Simulation summary

crystal; symmetry; system; functional; remark; result
amorphous HfO2 with 6.7 OH per nm²; -; "(cyclopentadienyl)tris(dimethylamido)hafnium adsorbed on a full inhibitor layer of iodoethane (bound by EtI → C2H5* + I*; 1.7 per nm²), 1.19 nm² cell"; transition-state theory on rev-vdW-DF2//r²SCAN+rVV10; "not checked against measurements; one patch of a glass that a learned potential made; with estimated vibrations"; "Arrhenius activation energy of molecular desorption (250 °C) 0.82 eV; log10 of the rate constant of molecular desorption in s⁻¹ (150 °C) 9.4; log10 of the rate constant of molecular desorption in s⁻¹ (250 °C) 11.2; log10 of the rate constant of molecular desorption in s⁻¹ (350 °C) 12.5"
bare W(110) slab; -; "reaction Mo(PhEt)2 → C16H19Mo* + H* (by C-H scission; Mo(PhEt)2 = bis(ethylbenzene)molybdenum), 1.13 nm² surface unit cell"; RPBE//r²SCAN+rVV10; "r2SCAN+rVV10 missed its lab check on barriers; a lower, reacted state exists; crowded by its periodic images; the adsorbed molecule has a nearly broken bond"; activation barrier (from the adsorbed state) 1.10 eV
gaseous GaF3(thf); -; name: trifluoro(tetrahydrofuran)gallium; ωB97X-D3(BJ); -; "Hirshfeld charge on the Ga atom 0.62 e; least positive Hirshfeld charge on one F atom -0.33 e; most positive Hirshfeld charge on one F atom -0.32 e; Hirshfeld charge on the tetrahydrofuran ligand 0.35 e"
cubic CdTe; -; hydrogen interstitial defect, charge +1, C3v symmetry, local vibrational mode: the highest of 2, mainly a stretch of Te-H; RPBE at r²SCAN's lattice; -; harmonic wavenumber (64-site cell, one k-point) 1965 cm-1
gaseous Ru(allyl)I(CO)3; -; name: (allyl)tricarbonyliodoruthenium; ωB97M-V//ωB97X-D3(BJ); "not checked against measurements; probably a little low, as the bonds to iodine come out too short"; "vertical electron affinity 0.10 eV; anion vertical detachment energy (the anion is rearranged) 2.72 eV"
amorphous InGaZnO4 (cooled at 3 K/ps); -; "In atom (neighbours O at 2.09, 2.13, 2.15, 2.24, 2.25 and 2.26 Å; nearest metal Ga at 2.89 Å; 2.22 Å from the defect) at an O vacancy (charge +2; the missing O was bonded to 3 In; nearest metals In at 2.2 Å, In at 2.3 Å, In at 2.4 Å, Zn at 2.8 Å and Ga at 3.4 Å)"; HSE06 ΔSCF on r²SCAN geometries; "not checked against measurements; a learned potential made the glass; includes a lasting rearrangement of the glass; without the cell's charged background, about 0.2 eV higher per unit of positive charge"; core-level In 3d binding-energy shift (relative to its element's mean in the defect-free film) 0.01 eV
ZnTe; F-43m; coherent twin boundary on (111), a rotation twin, with 2×10²⁰ free holes per cm³; PBEsol on r²SCAN geometries; not checked against measurements; fault energy 10.4 mJ/m²
molybdenum (110) surface, bare before adsorption, with 10.7 × 10¹⁴ Cl atoms/cm² adsorbed; -; removal of one surface atom as MoCl5(g), surface unit cell of 0.84 nm²; rev-vdW-DF2//r²SCAN+rVV10; "not checked against measurements; an upper bound"; removal energy (at the easiest site found, with any ligands taken from the surface) 7.11 eV
tetragonal Ge2 Lu1 Ni2; I4/mmm; (111) surface orientation, in-plane transport direction orthogonal to [1-10], no grain boundaries, purely diffuse surface scattering; r²SCAN + a Boltzmann size-effect model; "not checked against measurements; its bulk resistivity comes from a calculation that missed its lab check"; "square-wire resistivity at 295 K (5 nm wide) 31.2 μΩ cm; square-wire resistivity at 295 K (10 nm wide) 23.9 μΩ cm; square-wire resistivity at 295 K (20 nm wide) 20.2 μΩ cm"
Ru(0001) (clean surface); -; "C atom (in C6H18HfN3; bonded to 3 H and N; C-N 1.44 Å) of the adsorbed product of the step Hf(NMe2)4 → Hf(NMe2)3* + NMe2*, adsorbed at a surface density of 0.99 × 10¹⁴ per cm²"; r²SCAN ΔSCF on r²SCAN+rVV10 geometries; "its lab check passed, but had no case like this; the product may have lower forms; the hole is probably overscreened in this small cell; a charge-transfer final state, so the main line may lie higher"; core-level C 1s binding energy (from the Fermi level, calibrated to one measured line) 285.73 eV
amorphous multicomponent oxide with In, Ga and Zn cations in a mole ratio of 1:3:2; -; "O atom (bonded to 2 Ga and 1 Zn; 2.70 Å from the defect) at an O vacancy holding two H (charge +2; as one H on metal and a hydroxyl; the missing O was bonded to 1 In, 1 Ga and 2 Zn; nearest metals Ga at 1.7 Å, Zn at 2.1 Å, Zn at 2.3 Å, In at 2.8 Å and Ga at 3.5 Å)"; LAK on r²SCAN geometries; "such values missed their lab check; a learned potential made the glass"; quadrupole coupling C_Q of ¹⁷O 4.62 MHz
Hf0.5Zr0.5O2 (polar orthorhombic Pca2₁) doped with Zn on 3.12% of the cation sublattice and charge-balanced by vacancies on 1.56% of O sites; -; zero external stress, one special quasi-random Zr16Hf15ZnO63 cell, domain-wall-free switching with interchange of the spacer and polar layers; r²SCAN+rVV10; -; "mean travel of the anions relative to the cations 0.547 Å; effective charge of an anion over its travel -1.96 e"
(2×1)-reconstructed Si(100) carrying one H on every dimer atom; -; etch step (*Si)2(*SiH)SiH + NH3(g) → (*Si)(*SiH)SiH(NH2) + *SiH (NH3 breaking the Si-Si back bond), surface unit cell of 1.18 nm²; transition-state theory on HSE06-D3(BJ)//r²SCAN+rVV10; "r2SCAN+rVV10 missed its lab check on barriers; a higher saddle may lie on the way"; "log10 of the rate of crossing the barrier in s⁻¹ (from the gas at 1 Torr, per free site, 25 °C) -17.7; log10 of the rate of crossing the barrier in s⁻¹ (from the gas at 1 Torr, per free site, 250 °C) -9.1; log10 of the rate of crossing the barrier in s⁻¹ (from the gas at 1 Torr, per free site, 600 °C) -4.4; log10 of the rate constant of crossing the barrier in s⁻¹ (from the adsorbed state, 25 °C) -12.0; log10 of the rate constant of crossing the barrier in s⁻¹ (from the adsorbed state, 250 °C) -2.0"
hydrogenated amorphous silicon carbide (a-SiC:H, 42 at.% H, Si40C44H60 cell); -; reaction Si-Si + NH3 → Si-NH2 + H-Si of one molecule with one Si-Si bond, one site selected for a low-lying transition state, d(Si–Si) = 2.47 Å, attacked Si with 3 C and 1 Si neighbors, leaving Si with 3 C and 1 Si, ∠ at the latter = 101°, 110° and 119° from this bond; r²SCAN+rVV10; "this method missed its lab check on reaction energies; the glass is a bond-switching model"; "free energy of reaction (each gas at 1 bar, 25 °C) 0.61 eV; free energy of reaction (each gas at 1 bar, 400 °C) 1.23 eV; free energy of reaction (each gas at 1 bar, 900 °C) 2.00 eV"
overall reaction MoCl4(g) + 4 SiH4(g) = MoSi2(s) + 2 SiCl2(g) + 8 H2(g); -; -; ωB97M(2) with measured sublimation enthalpies and rev-vdW-DF2's formation energy of the solid; the same calculation in ωB97M-V missed its lab check; reaction enthalpy at 298 K -2.21 eV
amorphous In-Ga-Zn oxide (In:Ga:Zn = 3:1:1); -; "In atom (bonded to 5 O; 3.99 Å from the defect) at interstitial H (charge +1; as a hydroxyl; nearest metals Ga at 2.5 Å, Zn at 2.6 Å, In at 2.7 Å, In at 2.9 Å and In at 3.1 Å)"; r²SCAN; "not checked against measurements; a learned potential made the glass; without the cell's charged background, about 0.2 eV higher per unit of positive charge; with the core hole its sign may differ"; "initial-state In 1s binding-energy shift (relative to its element's mean in the defect-free film) -0.11 eV; initial-state In 1s binding-energy shift (relative to the same atom without the defect) 0.01 eV"
the reaction Rh(cod)(Cp)* → Rh(cyclo[CH2CH2CHCHCH2CHCHCH])(Cp)* + H* on Rh(111) precovered with 5.1 O per nm²; -; 1.57 nm² cell, cod: 1,5-cyclooctadiene; r²SCAN+rVV10//rev-vdW-DF2; "the same calculation in rev-vdW-DF2 missed its lab check on clean surfaces' barriers; any barrier to entering the layer is left out; the slab's lower magnetic state isn't used"; energy of the transition state relative to the gas-phase reactant -1.04 eV
dipolar dissociation (DD) channel e⁻ + CdF2 → F⁻ + [CdF]⁺ + e⁻ (gas phase); -; -; r²SCAN-D4//ωB97X-D3(BJ); not checked against measurements; thermochemical threshold energy at 0 K 10.28 eV
amorphous In-Ga-Zn oxide (In:Ga:Zn = 1:3:6); -; "O atom (bonded to 2 Ga and 1 Zn; 3.90 Å from the defect) at interstitial H (charge +1; as a hydroxyl; nearest metals Ga at 2.4 Å, Zn at 2.4 Å, Zn at 2.6 Å, Ga at 3.2 Å and Zn at 3.4 Å)"; HSE06 on r²SCAN geometries; "such values missed their lab check; a learned potential made the glass"; quadrupole coupling C_Q of ¹⁷O 5.88 MHz
isolated H2 molecule on a freestanding monolayer of hexagonal BN with a four-atom nanopore (one nitrogen atom and its three neighbors missing) whose 6 rim atoms are replaced by oxygen; -; -; rev-vdW-DF2 on r²SCAN+rVV10 geometries; "r2SCAN+rVV10 missed its lab check on the few such cases measured; partly strain, at r2SCAN+rVV10's lattice constant"; "energy relative to the free gas (at the transition state for passing through) 0.314 eV; barrier to pass through the sheet from its physisorption well 0.39 eV"
Os; P63/mmc; O migration by the interstitial mechanism; r²SCAN+rVV10 on rescaled r²SCAN geometries; "the same calculation in r2SCAN missed its lab check on diffusivities; reaching this path from the most stable site may cost more"; "migration barrier for diffusion in three dimensions (without zero-point energy) 2.33 eV; migration barrier for diffusion in three dimensions (with zero-point energy from r2SCAN) 2.29 eV"
F_i defect in amorphous In-Ga-Zn oxide, cation ratio In:Ga:Zn = 2:1:1; -; charge state -1, fluoride ion, bond lengths F–Ga 2.05 Å and F–In 2.41 Å; r²SCAN; a learned potential made the glass; "highest harmonic wavenumber of the defect's atoms, with the host held 310 cm-1; Bader charge of that F -0.82 e"
otherwise H-covered 4H-SiC(000-1); -; "reaction CH3* → CH2* + H* (decomposition of an adsorbed fragment; the group's H moves to a surface C atom that is two bonds from its site) at two neighbouring top atoms (C-CH3 and bare C), 0.98 nm² cell"; r²SCAN+rVV10; -; "H-C distance at the transition state (a bond that the reaction forms) 1.46 Å; C-H distance at the transition state (a bond that the reaction breaks) 1.47 Å; lower bound on the transition state's imaginary frequency 1905 cm-1"
2H-MoS2; P6_3/mmc; substitutional chlorine on the sulfur site; DD-RSH-CAM; this method missed its lab check; highest stable charge 1 e
α-Al2O3; R-3c; defect pair of an oxygen vacancy defect and substitutional fluorine on the oxygen site, ground-state configuration along the migration path; r²SCAN; "the pair may not be bound; a rival form or path lies close; not checked against measurements"; "lowest principal value of the elastic dipole (positive if it expands the crystal) (charge +3, Fermi level at the valence band top) -0.1 eV; middle principal value of the elastic dipole (positive if it expands the crystal) (charge +3, Fermi level at the valence band top) 4.2 eV; highest principal value of the elastic dipole (positive if it expands the crystal) (charge +3, Fermi level at the valence band top) 27.2 eV"
wurtzite ZnO; -; oxygen vacancy defect, N↑ − N↓ equivalent to 0 μB at q = +2 and 1 μB at q = +1; r²SCAN; "one charge is never the lowest (negative U); from an extrapolated curve; such barriers missed their lab check, and real ones can be far lower"; "classical capture barrier from the configuration-coordinate curves (electron capture at charge +2) 0.11 eV; Marcus capture barrier (electron capture at charge +2) 0.12 eV; Marcus capture barrier (hole capture at charge +1) 0.00 eV"
HfZrO4; Pc; vacancy of Hf next to a vacancy of O, polar orthorhombic phase, Hf and Zr in alternate (001) planes, charge -1, spin 1/2, on the O site with 2 Hf and 1 Zr at a mean 2.11 Å, about C1 symmetry, nucleus: O with 2 Zr at 2.10 Å, 1 O at 2.22 Å and 1 Hf at 2.70 Å, with the most spin; PBEsol on HSE06 geometries; this charge is never the stable one; "isotropic ¹⁷O hyperfine coupling a -23.1 MHz; axial ¹⁷O hyperfine coupling b (A∥ = a + 2b) -84.8 MHz; quadrupole coupling eQVzz/h of ¹⁷O -8.22 MHz; net spin on the atom (in its Voronoi cell) 0.558 electrons"
2H-WSe2; P6_3/mmc; substitutional carbon on the tungsten site; DD-RSH-CAM; -; "distance from the C atom to its nearest neighbour, Se (charge +1) 1.94 Å; displacement of the C atom from the lattice site (charge +1) 1.31 Å; distance from the C atom to its nearest neighbour, Se (charge 0) 1.95 Å; displacement of the C atom from the lattice site (charge 0) 1.34 Å; distance from the C atom to its nearest neighbour, Se (charge -1) 1.95 Å; displacement of the C atom from the lattice site (charge -1) 1.32 Å"
O + SiH2Cl2 → OH + SiHCl2 (abstraction, gas phase); -; -; r²SCAN-D4//ωB97X-D3(BJ); the same calculation in ωB97M-V missed its lab check on activation energies; activation enthalpy at 298 K (from separated reactants, triplet path) -28.6 kJ/mol
perovskite-type LaScO3; -; biaxially strained (111) film, ε = -2%, space group P21/c, pseudo-cubic frame with a ≤ b ≤ c; r²SCAN+rVV10; "this method missed its lab check; r2SCAN+rVV10 missed a lab check of how strain shifts anatase's soft mode"; "soft-mode frequency along a 152 cm-1; soft-mode frequency along b 173 cm-1; soft-mode frequency along c 173 cm-1; soft-mode share of the ionic permittivity along a 0.52; soft-mode share of the ionic permittivity along b 0.27; soft-mode share of the ionic permittivity along c 0.27"
V_O near the orthorhombic Hf0.5Zr0.5O2(100)/amorphous Al2O3 interface; -; 0.7 Å into the amorphous Al2O3 from interface 1, total charge +1, reaction: H in the O vacancy → the vacancy + H on a nearby anion; HISS + transition-state theory with a kT/h prefactor; "one path at one site in one model; not checked against measurements"; "log10 of the zero-point-corrected forward rate per second (at 125 °C) -34.4; log10 of the zero-point-corrected forward rate per second (at 400 °C) -14.9; log10 of the zero-point-corrected reverse rate per second (at 125 °C) 9.1; log10 of the zero-point-corrected reverse rate per second (at 400 °C) 10.9"
ZrO2 (polar orthorhombic Pca2₁) doped with Sc on 6.25% of the cation sublattice and charge-balanced by vacancies on 1.56% of O sites; -; uniform switching through the tetragonal structure, (001) film, ε_biax = +1%, one quasirandom Zr30Sc2O63 cell; r²SCAN; not checked against measurements; "switching barrier 32.6 meV per formula unit; energy of the reversed state relative to the start, with the dopants left in place 4.7 meV per formula unit; spontaneous polarization (half the charge switched along c) 44.1 μC/cm²"